Al4GaPSb4 [#160] was studied in MACE-MPA-0 (machine-learned potential), where its elastic constant C44 equals 23.72 GPa, its Poisson's ratio (Hill average) equals 0.300, its Vickers hardness (empirical estimate) equals 3.978 GPa, its longitudinal speed of sound in a polycrystal equals 4.708 km/s, its transverse speed of sound in a polycrystal equals 2.518 km/s and its elastic Debye temperature equals 276.4 K.
Within PET-MAD-S 1.6 (machine-learned potential), AlGa3BAs5 [#44] is found to have a bulk modulus of 74 GPa.
Within GGA-PBEsol, NbHfY2Si2 [#115] (at the lattice parameters of Y2TaNbSi2) is found to have a density of states within about 0.2 eV of the Fermi level of 1.030 states/eV per atom, a Drude plasma energy (mean over directions) of 2.919 eV, a Drude plasma energy (in the basal plane) of 3.101 eV, a Drude plasma energy (along c) of 2.515 eV, a resistivity times mean free path, ρλ (mean over directions) of 17.14 10⁻¹⁶ Ω m² and a resistivity times mean free path, ρλ (in the basal plane) of 14.63 10⁻¹⁶ Ω m².
Within rVV10, InGa2Te2Se [Cm] (+1.5% biaxial strain in the (001) plane) is found to have a volume of 32 Å³/atom.
Within GGA-PBEsol, MoTiGeC3 [#156] is found to have a formation energy of 0.3 eV/atom.
Within r²SCAN, ZnIrBa2N [#123] (+2% [110] uniaxial strain) is found to have a density of states within about 0.2 eV of the Fermi level of 0.449 states/eV per atom, an energy relative to the unstrained cell of 1.148 meV/atom and a uniaxial stress, positive in tension of 0.717 GPa.
Within HSE, ZnAu2SiS4 [#31] (biaxial ε∥ = -1.2%, (001) plane) is found to have a calculated smallest direct gap of 2.599 eV.
BiGaO3 [Pcca] (-1.2% uniaxial strain along [001]) was studied in HSE, where its calculated smallest direct gap equals 3.215 eV.